First-principles data

crystal & case & theory & remark & initial-state Ga 1s binding-energy shift (relative to its element's mean in the defect-free film) [eV] & initial-state Ga 1s binding-energy shift (relative to the same atom without the defect) [eV] \\
\hline
amorphous InGaZnO4 & Ga atom (bonded to 5 O and 1 H; to 6 O without the defect; 2.07 Å from the defect) at an O vacancy holding one H (charge -1; as H on metal; the missing O was bonded to 2 In, 1 Ga and 1 Zn; nearest metals Zn at 1.6 Å, Ga at 2.2 Å, In at 2.4 Å, Ga at 3.1 Å and In at 3.3 Å) & r²SCAN & not checked against measurements; a learned potential made the glass; metals trap two of the electrons, and in HSE06 such forms are almost never as stable as charge +1; without the cell's charged background, about 0.2 eV higher per unit of positive charge; with the core hole its sign may differ & -0.30 & 0.17 \\